Calculated properties

We ran PBEsol on Au substituting for Mo in β-MoB [Cmcm] (12.5% Au) and found that its near-Fermi-level density of states (DOS, window half-width ≈ 0.4 eV) is 0.432 states/eV per atom.
We ran HISS on a sheet of CoO8Cl2 [R-3] (2 layers) (remark: doubtful) and found that its effective mass of electrons is 9.29 m_e.
We ran MS-PBEl on NbW3S3Se5 [No. 156] and found that its near-Fermi-level density of states (DOS, window half-width ≈ 0.4 eV) is 0.257 states/eV per atom.
We ran PET-OMat-S (machine-learned potential) on the Hg_Na defect in CsNaSe [No. 129] (1 out of 8) and found that its substitutional energy is 1.73 eV.